Computed values

According to LAK, Pt4GeV (P-6m2) (+2.4% biaxial strain in the (0001) plane, other dimensions held) (remark: doubtful: the average over energy may be far from the value at the Fermi level itself, and can even change the other way) has a D(E) averaged from about 0.2 eV below to about 0.2 eV above E<sub>F</sub> of 0.810 states/eV per atom. According to LAK, TaMoN (P4/nmm) (-2.25% biaxial strain in the (110) plane) has a D(E) averaged from about 0.2 eV below to about 0.2 eV above E<sub>F</sub> of 0.237 states/eV per atom. According to PBE, CaMnN<sub>2</sub> (P6<sub>3</sub>/mmc) (+1.5% biaxial strain in the (11-20) plane) (remark: doubtful) has a D(E) averaged from about 0.2 eV below to about 0.2 eV above E<sub>F</sub> of 0.104 states/eV per atom and a spin polarisation near the Fermi level of 28.81 %. According to LDA, 1T-titanium diselenide (-2% biaxial strain in the (0001) plane) (remark: doubtful: the average over energy may be far from the value at the Fermi level itself, and can even change the other way) has a D(E) averaged from about 0.2 eV below to about 0.2 eV above E<sub>F</sub> of 0.344 states/eV per atom.